HSE06+D3 gives Hf₄Te₃SH₄Br₄ (R3m, No. 160) an energy relative to the composition-weighted average of HfSHBr and HfTeHBr in their R3m forms of 2.366 meV per atom.